Compound, Symmetry, Case, Theory, Remark, Result
GaBNP, C2/m, "isolated sheet, 5 layers", r2SCAN+D3(BJ), -, E_vac − E_VBM 5.5 eV
LaPd5P, P4/mmm, "Ba substituting for La, 1 in 4", vdW-DF2, -, electronic density of states near the Fermi level (within about 0.4 eV) 0.395 states/eV per atom
Ti4AlN3, P63/mmc, "As substituting for Al, 25% As", DFT-HSE06, -, calculated E_gap (HOMO-LUMO) 0.000 eV
La₃Cu₂Zn₇(100) surface, C2/m, 13.2 Å film, DFT (LDA), -, E_vac − E_F 3.4 eV
wurtzite magnesium telluride, -, "arsenic substituting for magnesium, 1 in 18", DFT-r2SCAN, -, a 4.584 Å; unit-cell edge length c 7.468 Å; mean dopant-site bond length (CN = 4) 2.941 Å; change in average atomic volume 0.542 %
L12 VIr₃, -, -, DFT (LDA), -, electronic density of states near the Fermi level (within about 0.4 eV) 0.692 states/eV per atom
MgW2O6, Pmn21, -, DFT-r2SCAN, -, electronic density of states near the Fermi level (within about 0.4 eV) 0.333 states/eV per atom
PtNi₂Cu₅(100) surface, I4/mmm, 5.4 Å film, DFT-PBEsol, -, electronic density of states near the Fermi level (within about 0.2 eV) 1.054 states/eV per atom; electron spin polarization in an energy window around E_F -59.38 %; largest local magnetic moment (spin contribution) 0.439 μB
MgCuSb(101̄0) surface, P6₃mc, 15.0 Å film, PET-OMat-S (machine-learned potential), -, surface energy σ 0.8 J/m^2
SrMg₂Zn₂Ge₂, R3̄m, -, DFT-HSE06, -, electronic density of states near the Fermi level (within about 0.4 eV) 0.164 states/eV per atom
MgPbSnSe₃(112̄0) surface, P3m1, 4.1 Å film, DFT (LDA), -, E_vac − E_VBM 5.3 eV
Al₅As₃Se₃, Pm, "neutral hydrogen at an interstitial site, 33-atom cell", DFT-HSE06, -, calculated largest eigenvalue gap in the neighborhood of the Fermi level 2.318 eV; calculated E_gap (HOMO-LUMO) 0.000 eV
HfZrTaTiO₈, P2, -, SevenNet-l3i5 (machine-learned potential), -, E_form -3.1 eV atom⁻¹
Ti5Al, Cmmm, -, r2SCAN+D3(BJ), -, volume per atom 16 Å^3/atom
magnesium tetraboride, Pnma, "lutetium substituting for magnesium, 1 in 8", DFT-r2SCAN, -, a 5.398 Å; b-axis length 4.383 Å; unit-cell edge length c 7.566 Å; mean dopant-site bond length (CN = 5) 2.525 Å; change in average atomic volume 0.752 %
ordered Ba₀.₅Ca₀.₅ZnGe, P3̄m1, "neutral calcium-site vacancy, 24-atom cell, from the pure elements", DFT (LDA), doubtful: it includes the strain energy of another functional's geometry, energy of formation 3.8 eV
Ag₂CdSiTe₄, I4̄2m, -, MACE-MPA-0+D3(BJ) (machine-learned potential), -, volume per atom 31 Å^3/atom
B1 strontium sulfide(110) surface, -, 8.4 Å film, MACE-MPA-0 (machine-learned potential), -, surface energy σ 0.8 J/m^2
Sr₂NiO₃Cl(100) surface, P4/nmm, 5.7 Å film, HISS, -, total magnetic moment per atom 0.1 Bohr magnetons per atom
LaAg₆Al₆, C2/m, -, rev-vdW-DF2, -, electronic density of states near the Fermi level (within about 0.4 eV) 0.318 states/eV per atom
Y₆Ru₅Ag(001) surface, Immm, 21.5 Å film, TASK, -, E_vac − E_F 3.1 eV
Ti₂Sn₃S₆Se₄, P3m1, "neutral sulfur-site vacancy (site 2 of 6), 45-atom cell, from the pure elements", mBEEF, doubtful: it includes the strain energy of another functional's geometry, energy of formation 1.7 eV
ScZrIrAg, F-43m, "(110) surface, 7.0 Å film", optB88-vdW, -, E_vac − E_F 4.1 eV
CaNiIn₂(001) surface, Cmcm, 3.8 Å film, r2SCAN+rVV10, -, E_vac − E_F 3.8 eV